Calculations on a Si atom (bonded to H and 3 N) of intact adsorbed SiH(NMe2)3 on bare Cu(111) (coverage 1.14 per nm²) with RPBE ΔSCF on r2SCAN+rVV10 geometries (remark: not checked against measurements) yield a core-level Si 2p3/2 binding-energy shift (relative to Si bonded to H and 3 N in gaseous SiH(NMe2)3, after adding the adsorbate-free surface's work function) of -0.31 eV.
Calculations on an isolated pair of neutral V and Br atoms (lowest electronic state found) with scalar-relativistic r2SCAN yield an energy of the next electron configuration found above the lowest at 1.8 Å separation of 0.21 eV and an energy of the next electron configuration found above the lowest at 2 Å separation of 0.08 eV.
With RPBE, we obtain for In_6 cluster on the clean ZrN(100) surface (lowest-lying isomer found, unreacted with the support) (remark: the same calculation in r2SCAN+rVV10 missed its lab check; the program warned about an electronic state) an E$_{detach}$ (one atom to an isolated adatom) of 0.41 eV.
With r2SCAN+rVV10, we obtain for the reaction B-O + H2O → B-OH + H-O of one molecule with one B-O bond in borosilicate glass with four B to 15 Si (modelled as Si30B8O72) (mean over 3 typical bonds) (remark: this method missed its lab check on reaction energies; the glass is a bond-switching model) an energy change on reaction, starting from the free gas and the gas-free glass (negative when favoured) of -0.29 eV.
With HSE06 on r2SCAN+rVV10 geometries, we obtain for planar-constrained hexagonal h-Al$_{0.67}$Sc$_{0.33}$N with 8.33% of the cations replaced by B (epitaxially strained to the (0001) plane of the wurtzite phase at -2% biaxial strain, single Al$_{28}$Sc$_{16}$B$_{4}$N$_{48}$ SQS) (remark: not checked against measurements) a ΔE$_{v}$ (E$_{v}$ minus that of the wurtzite film, anion-referenced) of 0.40 eV and a lowest unoccupied level with respect to that of the wurtzite film, using the anions for alignment of -0.38 eV.
Calculations on gaseous GaMe2Et (name: ethyldimethylgallium) with r2SCAN-D4//ωB97X-D3(BJ) (remark: not checked against measurements; the ion is at best metastable) yield an EA_ad of -0.02 eV and a vertical detachment energy (VDE) of the anion of 0.74 eV.
Calculations on an O atom (bonded to 2 Ga and 1 Zn; 2.87 Å from the defect) at interstitial H (charge -1; as a hydroxyl; nearest metals Zn at 2.4 Å, In at 2.7 Å, Ga at 3.0 Å, Zn at 3.4 Å and Zn at 4.0 Å) in amorphous InGaZnO4 of low density (4.75 g/cm³) with r²SCAN (remark: not checked against measurements; a learned potential made the glass; metals trap two of the electrons, and in HSE06 such forms are almost never as stable as charge +1; includes a lasting rearrangement of the glass; without the cell's charged background, about 0.2 eV higher per unit of positive charge; with the core hole its sign may differ) yield an initial-state O 1s core-level shift (CLS) from the mean O binding energy in the defect-free film of 0.42 eV and a ΔE$_{B}$(O 1s, initial state) with respect to the same site in the defect-free cell of 0.00 eV.
Calculations on the reaction CF3C2H4SH → C3H4F3S* + H* (by S-H scission, opening one of the surface's Si-N bonds) on amorphous Si$_{3}$N$_{4}$ surface with 4.3 NH$_{2}$ nm⁻² and 4.3 NH nm⁻² (surface cell area 1.16 nm², p = 10 Pa) with transition-state theory on rev-vdW-DF2//r2SCAN+rVV10 (remark: this method missed its lab check on sticking probabilities; its edge-sharing tetrahedra may be unusually reactive; one patch of a glass that a learned potential made; the product can fall back, so it assumes a further step that takes 1 s; the slab has a lower form; with estimated vibrations) yield a log10 of the net rate per site in s⁻¹ at 150 °C, ignoring competing reactions of -10.0, a log10 of the net rate per site in s⁻¹ at 250 °C, ignoring competing reactions of -11.0, a log10 of the net rate per site in s⁻¹ at 350 °C, ignoring competing reactions of -11.6 and a log10 of the net rate per site in s⁻¹ at 450 °C, ignoring competing reactions of -12.0.
With ωB97M-V//ωB97X-D3(BJ), we obtain for gaseous SnF3(NH2) (name: amidotrifluorotin) a Sn 5s weight in the excess-electron MO of the relaxed anion of 36 %, a F 2p weight in the excess-electron MO of the relaxed anion of 24 %, a Sn 5p weight in the excess-electron MO of the relaxed anion of 23 %, a N 2p weight in the excess-electron MO of the relaxed anion of 10 %, a proportion of the added electron's orbital lying outside the occupied shells of the free atoms at the optimized anion geometry of 5 % and an excess-electron orbital RMS radius (optimised anion) of 1.9 Å.
With PBE0-D3(BJ)//ωB97X-D3(BJ), we obtain for the gas-phase dissociative electron attachment e⁻ + InMe3(py) → InMe2(py) + CH3⁻ (py: pyridine) (remark: not checked against measurements) a reaction threshold energy from thermochemistry at 0 K of 2.78 eV.
Calculations on the reaction of the F⁻ anion with the silicon nitride model compound Si(NH$_{2}$)$_{2}$F-NHSiH$_{3}$ to break the Si–N bond under aqueous conditions (plus 4 explicit H2O, etchant conc. 1 M, proceeding associatively) with ωB97M-V/SMD//B3LYP-D4 (remark: this method missed its lab check) yield a ΔG(separated reactants → reactant complex) at 25 °C of 21.6 kJ/mol, a free energy of TS1 (Si–O formation with H transfer) relative to the isolated reactants at 25 °C of 63.9 kJ/mol, a relative Gibbs energy of intermediate 1 (adduct, 25 °C, separated reactants = 0) of 45.0 kJ/mol, a free energy at 25 °C of the second activated complex (2 hydrogen transfers) relative to the sum of the individual reactant free energies of 60.0 kJ/mol, a free energy of intermediate 2 (an adduct) with respect to the isolated reactants at 25 °C of -25.1 kJ/mol and a free energy of the Si–F bond-forming transition state TS3 relative to the isolated reactants at 25 °C of 42.4 kJ/mol.
With LDA on rescaled PBEsol geometries, we obtain for the step edge parallel to [011] between (100) terraces of titanium nitride [Fm-3m, #225] (one-layer step without reconstruction, taken from a (5 -1 1) vicinal with 7.4 Å terraces, most stable PBEsol edge at the centre of the chemical potential window, lowest coordination at N (CN 3), 0.5 more N per period along the step than bulk and terraces account for) (remark: such dipoles came out smaller than the few measured ones) a step dipole moment per repeat unit (positive when it reduces the work function) of -0.598 D.
With r²SCAN, we obtain for C on Ge's site next to interstitial H in diamond-cubic Ge [Fd-3m] (at the measured lattice, charge -1, C3v symmetry, local vibrational mode: the highest of 4, mainly a stretch of C-H) a change in harmonic wavenumber upon deuteration at the defect's H site of -778.2 cm^-1, a harmonic H/D frequency ratio with the defect's H replaced by D of 1.364 and a ¹²C→¹³C isotope shift of the harmonic frequency for the defect's C atom of -8.1 cm^-1.
With r2SCAN+rVV10, we obtain for a 180° domain wall on the (010) plane of Pca2_1 HfO$_{2}$ (with the tetragonal pattern reversed and the polar layers in register, which is locally Pbca, strained across the polar axis by 0% along a and +1.5% along b) (remark: not checked against measurements) a calculated electronic band gap (of a single domain, on the supercell's k-mesh) of 4.96 eV, a calculated electronic band gap (with the walls, on the supercell's k-mesh) of 4.86 eV, a ΔE$_{v}$ (relative to single domain) of -0.01 eV and a conduction band edge energy referenced to the single-domain conduction band edge of -0.11 eV.
Calculations on Li$_{3}$Zn$_{2}$Sn$_{4}$ [P6$_{3}$/mmc, #194] (at the r2SCAN equilibrium geometry) with r2SCAN with spin–orbit coupling + Boltzmann transport with a constant mean free path (remark: not checked against measurements) yield a transverse orbital magnetoresistance Δρ/ρ at Bλ = 100 T nm (averaged over three axes) of 5.0 %, a transverse orbital magnetoresistance Δρ/ρ at Bλ = 1000 T nm (averaged over three axes) of 130 %, an orbital LMR at B × MFP = 100 T nm (mean of three axes) of 0.80 % and an orbital LMR at B × MFP = 1000 T nm (mean of three axes) of 8.8 %.
With r²SCAN, we obtain for Cl replacing As in aluminum arsenide a chlorine Bader net charge at a total defect charge of +2 of -0.91 e and a chlorine Bader net charge at a total defect charge of 0 of -0.97 e.
With r²SCAN, we obtain for H at a vacancy trap site in vanadium [Im-3m, #229] (remark: not checked against measurements; run without spin, though r2SCAN would give the crystal moments) a base-10 logarithm of the number of vacancies per host atom needed to bind half of the hydrogen atoms at 100 °C of -5.3, a base-10 logarithm of the number of vacancies per host atom needed to bind half of the hydrogen atoms at 400 °C of -3.1 and a base-10 logarithm of the number of vacancies per host atom needed to bind half of the hydrogen atoms at 800 °C of -2.0.
With HSE06 on r2SCAN+rVV10 geometries, we obtain for 2H-WS$_{2}$ (space group P63/mmc) with V replacing 4.17% of the W atoms (7.7×10²⁰ cm⁻³) (non-SOC calculation, bulk layered phase, ordered array of charge-neutral dopants, undoped lattice constants from r2SCAN+rVV10) (remark: this method missed its lab check) an optical effective mass of holes m*$_{opt}$ of 0.739 m₀ and an intraband plasma frequency of 1.20 eV.
Calculations on an intermediate of the gas-phase ligand exchange RuCp2 + AlH3 → RuHCp + AlH2Cp (singlet, with both the old and the new bonds) with ωB97X-D3(BJ) yield a d(Al–C) for the bond formed by the reaction of 2.01 Å and a Mayer bond order of the new Al–C bond made by the reaction of 1.06.
With a collision-limit estimate on CCSD(T)//PBE0-D3(BJ), we obtain for the gas-phase reaction ZnMe(hfac) → ZnMe + hfac (hfac: hexafluoroacetylacetonato) (remark: not checked against measurements) an upper limit of log10 k∞ (k∞ in s⁻¹) at 200 °C of -30.2, an upper limit of log10 k∞ (k∞ in s⁻¹) at 300 °C of -21.6 and an upper limit of log10 k∞ (k∞ in s⁻¹) at 400 °C of -15.4.
With harmonic transition-state theory on optB88-vdW//rev-vdW-DF2, we obtain for the reaction of adsorbed ScCp2Cl with adsorbed Al(C$_{2}$H$_{5}$)$_{2}$ to give adsorbed ScCp2 and adsorbed Al(C$_{2}$H$_{5}$)$_{2}$Cl on the Al/Sc-terminated (111) surface of Al$_{3}$Sc (remark: the same calculation in rev-vdW-DF2 missed its lab check on barriers; the path may rise further; only an estimate, as no saddle converged) a 200 °C forward rate constant per site at unit coverages, log10(k/s⁻¹) of 5.4, a 300 °C forward rate constant per site at unit coverages, log10(k/s⁻¹) of 6.4, a 400 °C forward rate constant per site at unit coverages, log10(k/s⁻¹) of 7.1 and a common logarithm of the rate constant of the back reaction in s⁻¹ per site, at 300 °C and unit coverages of 7.5.
With r2SCAN+rVV10, we obtain for an isolated Ga adatom on the clean p(2×2) buckled-dimer Si(100) surface (remark: this method missed its lab check on metal adatoms; may depend on the cell and k-mesh) a ΔE$_{ads}$ from the free atom (negative = exothermic) of -2.935 eV.
Calculations on diffusion of the Ti vacancy along the (011) twin boundary in C54 TiSi2 (axes labelled shortest to longest as a, b, c) with RPBE (remark: not checked against measurements) yield an E$_{segr}$ vs the same defect in bulk TiSi$_{2}$ (<0 = bound) of -0.37 eV.
Calculations on formation of the BCl$_{3}$⁻ product ion from gas-phase BCl$_{3}$(PH$_{3}$)⁻ by PH$_{3}$ loss with ωB97M-V//ωB97X-D3(BJ) (remark: not checked against measurements) yield a D(0 K) of 0.33 eV.